Q: What does DFT-r2SCAN give for Pb2Ti3O8 [C2/m]?
A: The hole conductivity effective mass (directional harmonic mean) is 0.664 m₀.

Task: estimate the DFT-r2SCAN result for NbFeAs [F-43m, #216].
Answer: hole conductivity effective mass (directional harmonic mean) 0.889 m₀

Task: estimate the DFT-r2SCAN result for ordered Mg0.8Zn0.2O [R-3m, #166].
Answer: hole conductivity effective mass (directional harmonic mean) 1.246 m₀

Q: What does DFT-r2SCAN give for Ba3Ca3BiSb2H3 [R32]?
A: The hole conductivity effective mass (directional harmonic mean) is 0.878 m₀, the maximum zone-centre phonon frequency ω_max of the modelled cell is 780.1 cm⁻¹ and the alloy formation enthalpy from the P-6m2 parent compounds BaCaBiH and BaCaSbH is 0.459 meV/atom.

Q: What does DFT-PBEsol give for MgCd2STe2 [C2, #5]?
A: The hole conductivity effective mass (directional harmonic mean) is 0.311 m₀.

Task: estimate the DFT (LDA) result for Mn2F3I [Cm, #8] (remark: not the ground state).
Answer: hole conductivity effective mass (directional harmonic mean) 6.631 m₀ and largest atomic spin magnetic moment 4.360 μB

Q: What does DFT-PBEsol give for Ba2ZnAsP [Ima2, #46] (remark: doubtful)?
A: The hole conductivity effective mass (directional harmonic mean) is 0.447 m₀.

Q: What does r²SCAN+SOC give for ordered CsPbI2.5Br0.5 [Amm2, #38]?
A: The hole conductivity effective mass (directional harmonic mean) is 0.176 m₀.

Q: What does PBEsol+D3(BJ) give for CaMgSe2 [R-3m, #166]?
A: The hole conductivity effective mass (directional harmonic mean) is 0.377 m₀.

Task: estimate the DFT-PBEsol result for Y3AgO6 [P2/m, #10] (remark: doubtful).
Answer: hole conductivity effective mass (directional harmonic mean) 1.851 m₀

Task: estimate the DFT-HSE06 result for BTaO4 [F-43m, #216] (remark: doubtful).
Answer: hole conductivity effective mass (directional harmonic mean) 1.796 m₀

Q: What does DFT-PBEsol give for RbCaSbBr6 [P312, #149] (remark: doubtful: two programs disagree under PBEsol)?
A: The hole conductivity effective mass (directional harmonic mean) is 7.817 m₀.

Task: estimate the DFT-r2SCAN result for SnPt2S6 [C2/m, #12].
Answer: hole conductivity effective mass (directional harmonic mean) 1.203 m₀

Task: estimate the rSCAN result for Be4Se3O [P-43m, #215].
Answer: hole conductivity effective mass (directional harmonic mean) 0.471 m₀ and alloy formation enthalpy from the F-43m parent compounds BeSe and BeO 284.5 meV/atom

Task: estimate the DFT-r2SCAN result for In3Ga2Al2Sb7 [I-4m2, #119].
Answer: hole conductivity effective mass (directional harmonic mean) 0.086 m₀

Q: What does DFT (LDA) give for NaSnAs [R3m, #160] (remark: doubtful: the gap is so narrow that the bands may be inverted)?
A: The hole conductivity effective mass (directional harmonic mean) is 0.376 m₀.